Simulation summary

crystal  system  method  remark  ΔEB(Zr 3d5/2) relative to the substrate line [eV]
ZrO2(-111) (monoclinic, hydroxylated, bridging OH at 4.5 nm⁻²)  surface Zr atom (bonded to 6 O, and to Cl of the adsorbate; 1.5 Å below the adsorbate-free surface's top heavy atom; one of 2 alike) beside reacted PCl3 (split into ClP (on O) and 2 × Cl (on Zr)), coverage 0.75 per nm²  PBEsol ΔSCF on r2SCAN+rVV10 geometries  its lab check passed, but had no case like this; other products may be lower; less sure for a transition metal in a compound  0.16